Calculated properties

Compound & Space group & System & Functional & Result \\
\hline
Au & Fm-3m & Os on Au's site at the coherent twin boundary on (111) & r²SCAN & Bader charge of Os at the site nearest the fault plane 0.29 e; shortest interatomic distance from Os at the site adjacent to the fault plane (closest site) 2.871 Å; Bader charge on Os in the bulk-like region far from the fault 0.31 e; shortest bond length of Os in the bulk-like region away from the fault 2.865 Å; relaxation volume far from the fault -3.5 Å³ \\
Ru & Fm$\bar{3}$m & Os_Ru at the (111) intrinsic stacking fault & r²SCAN (VASP) & Bader charge of Os at the site nearest the fault plane 0.0 e; distance from Os on the site closest to the fault plane to its nearest Ru neighbor 2.616 Å; Os off-site displacement (site nearest the fault plane) 0.00 Å; Bader charge on Os in the bulk-like region far from the fault -0.1 e; distance from Os to its nearest Ru neighbor in the bulk-like region far from the fault 2.676 Å; distance of the Os atom from its ideal site in the bulk-like region far from the fault 0.00 Å \\
Pt & Fm$\bar{3}$m & Os_Pt at the (111) intrinsic stacking fault & r²SCAN & Bader charge of Os at the site nearest the fault plane 0.51 e; shortest interatomic distance from Os at the site adjacent to the fault plane (closest site) 2.754 Å; Bader charge on Os in the bulk-like region far from the fault 0.53 e; shortest bond length of Os in the bulk-like region away from the fault 2.743 Å; relaxation volume far from the fault -1.5 Å³ \\
Cu & Fm$\bar{3}$m & decohesion at a (111) layer of osmium atoms substituting for copper, 4.52 Os per nm² or 1 per 4 primitive cells of the plane, neutral cell, cut between atomic planes 2.06 Å apart, with Os on the relaxed surface after cleaving & r²SCAN & Bader charge on Os -0.42 e; minimum Os-Cu distance 2.512 Å; height of osmium relative to the outermost substrate atom -0.10 Å \\